First-principles data

Ga5 Ni4 Ru1 (P4/mmm), (110)-oriented surface, 8.3 Å film; DFT (r2SCAN); density of states within about 0.2 eV of the Fermi level: 0.564 states/eV per atom